bare W(110), inhibitor layer of acetone (bound by acetone → C3H5O* + ½ H2), 1.48 nm² cell by rev-vdW-DF2//r2SCAN+rVV10 (remark: r2SCAN+rVV10 missed its lab check on layers' densities and losses) => saturation coverage (until sites run out or further molecules gain over 1.9 eV less than the first) 4.7 molecules per nm²
β-gallium sesquioxide (#12), vacant Ga site, gallium site having 4 oxygen neighbours, mean distance 1.84 Å, excess of spin-up over spin-down worth 2 μB at charge -1 and 1 μB at charge -2, charge -2 relaxed to a metastable form by DD-r2SCAN (remark: one charge is never the lowest (negative U); from an extrapolated curve; such barriers missed their lab check, and real ones can be far lower) => classical capture barrier from the configuration-coordinate curves (electron capture at charge -1) 0.24 eV
the aqueous cleavage of the Si-N bond of Si(OH)3-NH2 (a cluster model of silicon nitride) by water, 4 further explicit waters, in pure water, an alternative to the lowest path found, associative path by PBE0-D3(BJ)/SMD//B3LYP-D4 (remark: this method missed its lab check; ωB97M-V's Si-N barriers are far below those from measured etch rates) => Gibbs energy barrier at 25 °C (largest rise from the reactants or any minimum reached first) 49.9 kJ/mol
amorphous InGaZnO4 of low density (4.75 g/cm³), metal with a share of the trapped electrons at an O vacancy holding one H (charge -1; with two electrons trapped on metals) by DFT-r2SCAN (remark: such values missed their lab check, which had only other elements; a learned potential made the glass; some sites may ionize in a larger cell; some sites aren't minima in HSE06; some sites include a lasting rearrangement of the glass; most sites are probably less stable than at charge +1) => size of the quadrupole coupling C_Q of ¹¹⁵In (mean over 26 sites where that is In) 287 MHz, size of the quadrupole coupling C_Q of ¹¹⁵In (lowest of 26 sites where that is In) 118 MHz, size of the quadrupole coupling C_Q of ¹¹⁵In (highest of 26 sites where that is In) 454 MHz, scatter (1σ) of the size of the quadrupole coupling C_Q of ¹¹⁵In (over 26 sites where that is In) 94 MHz, size of the quadrupole coupling C_Q of ¹¹⁵In (mean over the 5 sites where it's bonded to 2 O) 367 MHz, size of the quadrupole coupling C_Q of ¹¹⁵In (mean over the 9 sites where it's bonded to 3 O) 321 MHz
perovskite (SrTiO<sub>3</sub>)_4 containing 1 substitutional Ba at Sr positions, (001) film clamped to the lattice of SrRuO3, space group Pm, pseudocubic axes a ≤ b by PBEsol on r2SCAN+rVV10 geometries (remark: not checked against measurements; for one orientation of the dopants) => mean Born effective charge of Ti along a 7.17 e, mean Born effective charge of Ti along b 7.17 e, mean Born effective charge of Ti along c 6.67 e, mean Born effective charge of O along a -3.26 e, mean Born effective charge of O along b -3.26 e, mean Born effective charge of O along c -3.10 e
Mo(110) with adsorbed CH<sub>2</sub>CCHC(CH<sub>2</sub>)O by optB88-vdW//rev-vdW-DF2 (remark: the same calculation in rev-vdW-DF2 missed its lab check) => formation energy (against CH4(g), H2O(g) and H2(g)) 3.00 eV
Li<sub>7</sub>Pb<sub>2</sub> (#164), cell and coordinates from the r²SCAN meta-GGA by DFT-PBEsol => ballistic conductance per area (across the (0001) plane) 0.226 ×10¹⁵ S/m², ballistic conductance per area (across the (10-10) plane) 0.348 ×10¹⁵ S/m², ballistic conductance per area (across the (11-20) plane) 0.343 ×10¹⁵ S/m², ballistic conductance per area (across the (10-11) plane) 0.329 ×10¹⁵ S/m²
OH-terminated a-WO<sub>3</sub> (4.1 OH/nm²) as a model for tungsten native oxide, reaction O-H* + Hf(MeCp)2Me(OMe) → O-Hf(MeCp)2(OMe)* + CH4 (Hf(MeCp)2Me(OMe) = methoxo(methyl)bis(methylcyclopentadienyl)hafnium), 1.46 nm² supercell by rev-vdW-DF2//r2SCAN+rVV10 (remark: not checked against measurements; one patch of a glass that a learned potential made) => reaction energy (from the separated reactants to the adsorbed products) -3.04 eV, reaction energy (from the separated reactants to the separated products) -2.82 eV, desorption energy of the gaseous product 0.21 eV
CH3CCHC(CH3)O adsorbed on Co/Si-terminated CoSi(100) by rev-vdW-DF2 => net Bader charge on the adsorbate -1.73 e, work function change on adsorption (one adsorbate per 1.17 nm²) -0.34 eV, highest harmonic wavenumber of the adsorbate 3016 cm-1
a free-standing (100) film of 6 cation layers cut from antipolar orthorhombic (Pbca) Hf0.5Zr0.5O2, indexed on a 10.0 × 5.2 × 5.1 Å cell, Hf and Zr in alternate planes, with 2 H2O taken up on each face per 27 Å² cell by r2SCAN+rVV10 (remark: not checked against measurements) => mean cation Bader charge in cation layer 1 (counted from the surface, mean of both faces) 2.68 e, mean cation Bader charge in cation layer 2 (counted from the surface, mean of both faces) 2.67 e, mean cation Bader charge in cation layer 3 (counted from the surface, mean of both faces) 2.67 e
a single Co adatom on one layer of pseudomorphic W on Ru(0001) by transition-state theory on RPBE with r2SCAN+rVV10's prefactor (remark: not checked against measurements; functionals disagree on its spin; the added element's arrangement is assumed) => rate per path of hopping in the easiest direction (25 °C) 1.4e+09 s⁻¹, rate per path of hopping in the easiest direction (100 °C) 6.6e+09 s⁻¹, rate per path of hopping in the easiest direction (250 °C) 3.7e+10 s⁻¹, rate per path of hopping in the easiest direction (400 °C) 9.8e+10 s⁻¹
low quartz (silicon(IV) oxide), Hf–H complex (Hf<sub>Si</sub>–H<sub>i</sub>), charge 0, spin 1/2, about C1 symmetry, nucleus: H with 6 O at 2.30 to 2.53 Å and 1 Hf at 2.34 Å, part of the defect and with the most spin by DD-PBE0 on HSE06 geometries (remark: this charge is never the stable one) => isotropic ¹H hyperfine coupling a 1413 MHz, axial ¹H hyperfine coupling b (A∥ = a + 2b) 5.11 MHz, net spin on the atom (in its Voronoi cell) 0.823 electrons
aqueous conversion of [Ta(C3H7NO2)(OH)5] (octahedral, singlet, ligand bound by 1 carboxyl O, protonated at amine N) to [TaO(C3H7NO2)(OH)3(H2O)] (octahedral, singlet, ligand bound by 1 carboxyl O, protonated at amine N), balanced by liquid water; ligand, in any protonation state: β-alaninate by PBE0-D3(BJ)/SMD//B3LYP-D4 with no outer waters (remark: not checked against measurements) => standard Gibbs energy change at 25 °C 2.7 kJ/mol
a-In-Zn-O (cation ratio In:Zn = 1:5), O atom (bonded to 1 In and 3 Zn; 3.13 Å from the defect) at an O vacancy holding one H (charge -1; as H on metal; the missing O was bonded to 4 Zn; nearest metals Zn at 1.8 Å, Zn at 1.9 Å, Zn at 2.1 Å, Zn at 2.7 Å and Zn at 3.1 Å) by DFT-r2SCAN (remark: such values missed their lab check; a learned potential made the glass; it may ionize in a larger cell; metals trap two of the electrons, and in HSE06 such forms are almost never as stable as charge +1) => quadrupole coupling C_Q of ¹⁷O -1.81 MHz, field-gradient asymmetry η 0.62
HfF<sub>4</sub> (amorphous), reaction HfBr4* → Hf vacancy + HfBr4(g) at a top Hf atom (originally bonded to 6 F), 1.39 nm² surface cell by rev-vdW-DF2//r2SCAN+rVV10 (remark: not checked against measurements; a state may be metastable; one site of one small amorphous model) => desorption energy of the etch product 1.30 eV
amorphous mixed oxide of indium, gallium and zinc in the atomic proportions 3:1:2, Ga atom (with a share of the trapped electrons; neighbours O at 1.86, 1.87 and 1.90 Å; nearest metal In at 2.57 Å; 1.85 Å from the defect) at an O vacancy holding one H (charge -1; as H on metal; the missing O was bonded to 2 In, 1 Ga and 1 Zn; nearest metals Ga at 1.9 Å, Zn at 1.9 Å, In at 2.1 Å, In at 2.3 Å and In at 3.7 Å) by HSE06 on r2SCAN geometries (remark: such values missed their lab check; a learned potential made the glass; metals trap two of the electrons, and in HSE06 such forms are almost never as stable as charge +1) => quadrupole coupling C_Q of ⁷¹Ga -13.2 MHz, field-gradient asymmetry η 0.77
Fe(CO)5 adsorbed on bare Cu(111), coverage 1.14 per nm², intact by rev-vdW-DF2 (remark: the same calculation in r2SCAN+rVV10 missed its lab check; at best metastable, as a reacted form is lower in r2SCAN+rVV10) => adsorption energy (negative if bound) -0.36 eV
bare Si(100), with buckled dimers (p(2×2)), N atom (bonded to 2 C and Ti, and to Si of the surface; one of 2 alike) of intact adsorbed Ti(NMe2)4, coverage 0.85 per nm² by r2SCAN ΔSCF on r2SCAN+rVV10 geometries (remark: its lab check passed, but had no case like this; partly dissociated, with a bond stretched by over 18%) => core-level N 1s binding energy (from the vacuum level of the adsorbate-free surface, calibrated to one measured line) 404.24 eV
gaseous ZrCl(NH2)⁻, doublet, anion of: amidochlorozirconium by ωB97X-D3(BJ) => Zr-Cl distance 2.445 Å, Zr-N distance 2.056 Å, Cl-Zr-N angle 150 degrees
reaction Cu(cyclo[CH2CH2CHCHCH2CHCHCH])(hfac)* → Cu(hfac)* + cyclo[CH2CH2CHCHCH2CHCHCH]* on Al-terminated θ-CuAl2(001), hfac: hexafluoroacetylacetonate by optB88-vdW//rev-vdW-DF2 (remark: this method puts whole depositions too far uphill; a pose with a barely broken bond is lower) => reaction energy (each species adsorbed separately) -0.76 eV
amorphous In2O3, In atom (bonded to 5 O; 2.78 Å from the defect) at interstitial H (charge +1; as a hydroxyl; nearest metals In at 2.5 Å, In at 2.6 Å, In at 2.7 Å, In at 2.8 Å and In at 3.0 Å) by HSE06 on r2SCAN geometries (remark: such values missed their lab check, which had only other elements; a learned potential made the glass; the sign means little, as η is near 1) => quadrupole coupling C_Q of ¹¹⁵In -204 MHz
gas-phase reaction PtF5 → PtF4 + F by PBE0-D3(BJ) => Pt-F distance to the leaving ligand in the reactant 1.855 Å, total Wiberg-Mayer bond order to the leaving ligand 0.60, relaxed force constant of the bond that breaks 479 N/m, Bader charge on the leaving ligand in the reactant -0.49 e, electronic dissociation energy to unrelaxed fragments 320 kJ/mol
silicon oxycarbide (amorphous, 9 at% C, 0 at% H, model formula Si<sub>42</sub>C<sub>10</sub>O<sub>64</sub>), reaction Si-C + NH3 → Si-NH2 + H-C of one molecule with one Si-C bond, for cleavage of one typical Si–C bond of length 1.89 Å, Si center bound to 2 O and 2 C, departing C bound to 4 Si, angles at C of 84°, 103° and 112° to the bond by rev-vdW-DF2 on r2SCAN+rVV10 geometries (remark: not checked against measurements; the glass is a bond-switching model; other bonds change too) => energy of the molecule beside the bond before it reacts (relative to the free gas and the empty glass) 0.56 eV
amorphous mixed oxide of indium, gallium and zinc in the atomic proportions 3:1:1, O atom (bonded to 2 In, 1 Ga and 1 Zn; 3.97 Å from the defect) at interstitial H (charge -1; as a hydroxyl; nearest metals In at 2.6 Å, In at 2.6 Å, In at 3.2 Å, Ga at 3.3 Å and Zn at 3.7 Å) by LAK on r2SCAN geometries (remark: such values missed their lab check; a learned potential made the glass; metals trap two of the electrons, and in HSE06 such forms are almost never as stable as charge +1; the sign means little, as η is near 1) => quadrupole coupling C_Q of ¹⁷O -1.74 MHz